[optB88-vdW//rev-vdW-DF2] reaction Pt(CH2)(CH3)2(Cp)* → Pt(CH3)2(Cp)* + CH2* on Pt(111) (remark: this method puts whole depositions too far uphill; an adsorbate's ring lies on the surface, and has nearly left its metal): reaction energy with each species adsorbed separately = -0.47 eV
[r2SCAN] zinc-blende GaP in F-43m, Mg on Ga's site next to N on P's site, charge -1: Ga Bader charge (mean of 3 atoms, 2.5 Å from defect centre) = 0.98 e, P Bader charge (mean of 3 atoms, 3.2 Å from defect centre) = -1.02 e, P Bader charge (mean of 5 atoms, 3.8 Å from defect centre) = -0.82 e, Ga Bader charge (mean of 5 atoms, 4.1 Å from defect centre) = 0.79 e, Bader charge of one P atom 4.5 Å from the defect center = -0.81 e, P Bader charge (mean of 2 atoms, 4.6 Å from defect centre) = -0.81 e
[r²SCAN+rVV10//rev-vdW-DF2] CH3CHI adsorbed on ethylbenzene-precovered Mo(110) (1.7 PhEt/nm²), 1.75 nm² cell, PhEt: ethylbenzene (remark: the same calculation in rev-vdW-DF2 missed its lab check on clean surfaces; an adsorbed state may be short-lived; the search may have missed a lower arrangement of the layer): formation energy (gas-phase references: CH4, HI, H2) = 2.58 eV
[PBEsol ΔSCF on HSE06 geometries] pseudomorphic Si0.75Ge0.25 on Si(001), Ge atom (bonded to 4 Si at 2.39 to 2.42 Å; 3.8 Å from the defect's centre; 6.2 Å into the Si0.75Ge0.25 from the other interface) at a Ge vacancy (charge -1; spin moment 1 μB; 7.6 Å into the Si0.75Ge0.25 from the interface) in a stack (remark: atoms' shifts narrowly missed their lab check; one small model of the interface): Ge 2p chemical shift due to initial-state effects, relative to the same atom in the defect-free system = -0.24 eV, final-state relaxation contribution to the Ge 2p BE shift vs. the same atom with no defect = -0.06 eV
[r²SCAN+rVV10 on rev-vdW-DF2 geometries] bare (110)-oriented NiAl surface, ordered monolayer of the thiol C18H38S (R-SH → RS* + ½ H2, R = octadecyl), 4.33 × 10¹⁴ molecules/cm², 1 per cell (remark: this kind of calculation missed its lab check; such changes were mostly too negative): work function shift relative to the uncoated surface = -1.79 eV
[RPBE on rescaled r²SCAN geometries] Ta2N in P-31m, B trapped at a vacancy of Ta, 5 Ta and 2 N around the boron atom (remark: not checked against measurements; the lowest interstitial has a host atom off its site, which may take a high barrier to reach; in the undisturbed crystal it would dissolve less, bind to vacancies more strongly and perhaps move faster; a site further from the vacancy may bind it more): vacancy trapping energy of interstitial boron neglecting zero-point energy (positive when trapping is favorable) = 0.02 eV, E_b(B–vacancy) for interstitial B (positive = bound, incl. r²SCAN ZPE) = 0.04 eV
[LAK on r²SCAN geometries] am-In2O3, O atom (bonded to 4 In; 2.82 Å from the defect) at interstitial H (charge +1; as a hydroxyl; nearest metals In at 2.4 Å, In at 2.4 Å, In at 2.5 Å, In at 2.7 Å and In at 3.5 Å) (remark: such values missed their lab check; a learned potential made the glass; the structure isn't a minimum in HSE06): ¹⁷O quadrupolar coupling constant C_Q = -1.41 MHz
[G0W0@ωB97X-D3(BJ)//ωB97X-D3(BJ)] gaseous Si(SiMe3)Cl2, name: dichloro(trimethylsilyl)silicon (remark: not checked against measurements): negative of the energy of occupied level 19 relative to vacuum, counted from the highest, degenerate levels grouped = 25.5 eV
[optB88-vdW//rev-vdW-DF2] Al(CH3)* on Al/Rh-terminated RhAl(110) with 6.9 Al(CH3)/nm² preadsorbed, 1.01 nm² surface supercell (remark: the same calculation in rev-vdW-DF2 missed its lab check on clean surfaces): formation energy with Al(s), CH4(g) and H2(g) as reference states = -0.04 eV, change in adsorption energy relative to the clean surface (positive = weaker binding) = 1.00 eV
[HSE06] wurtzite AlN, zirconium-germanium pair (Zr(Al)–Ge(Al)), charge +1, spin 1/2, about Cs symmetry, nucleus: Ge with 4 N at 1.85 to 1.89 Å, part of the defect, 3.35 Å from the atom with the most spin (remark: this charge is never the stable one; the isotropic part lacks core polarization): smallest-magnitude principal value of the ⁷³Ge hyperfine tensor = -41.4 MHz, principal HFCC A(⁷³Ge), intermediate in magnitude = -41.6 MHz, principal ⁷³Ge HFCC of greatest magnitude = -44.9 MHz
[DD-r²SCAN] rutile SnO2 in P42/mnm, nickel at the tin position (Ni(Sn)), M_tot = 1 μ_B at q = +1, M_tot = 0 μ_B at q = 0 (remark: a lower electronic state was found; such values missed their lab check): photoluminescence linewidth at 0 K for recombination of a conduction-band electron with the defect in charge state +1 = 0.50 eV
[r²SCAN-D4//ωB97X-D3(BJ)] gaseous Hf(NCO)4, name: tetrakis(isocyanato)hafnium (remark: not checked against measurements; this method's vertical and adiabatic electronic energies are in an impossible order, so at least one is poor): vertical IP = 10.09 eV, adiabatic IP = 10.32 eV
[r²SCAN with semicore states] amorphous Ga-Zn-O with Ga:Zn = 1:1, Zn atom (bonded to 4 O at 1.90 to 2.15 Å), quenched structure 3, no defects (remark: such values missed their lab check; a learned potential made the glass): ⁶⁷Zn quadrupolar coupling constant C_Q = -30.7 MHz
[HSE06] cubic Y2O3, yttrium vacancy (V(Y)), 6-fold O-coordinated Y site, mean distance 2.28 Å, total magnetic moment 0 μB for q = -1 and 1 μB for q = -2, metastable configuration for q = -1 (remark: one charge is never the lowest (negative U); a lower electronic state was found; one charge would lose its carrier to a band; the host also self-traps holes; such energies were too low in their lab check): vertical photoionisation energy for hole release from charge state -1 = 0.78 eV
[HSE06] beta-Si3N4 in P63/m, C on Si's site next to Ti on Si's site, charge -1, spin 1/2, about Cs symmetry, nucleus: Si with 4 N at 1.73 to 1.74 Å, 4.74 Å from the atom with the most spin: Voronoi spin population of the atom = 0.001 electrons, atomic p spin population ρ_p (PAW sphere) = 0.001 electrons
[LDA] monolayer SnTe (SnS type), +2% strain in the ZZ direction, AC lattice constant fixed, relaxed from a polar geometry (remark: not checked against measurements; it has no polar well): VB edge position relative to E_vac on the upper side = -4.156 eV, CBM vs. vacuum (top surface) = -3.745 eV